Calculated properties

With r2SCAN+U, we obtain for Fe3GaO4F4 [Pm] a cell volume per atom of 10.9 Å³ per atom.
With r²SCAN, we obtain for hexagonal Cu3Mn3Ge2 [P-6m2] a cell volume per atom of 13.1 Å³ per atom.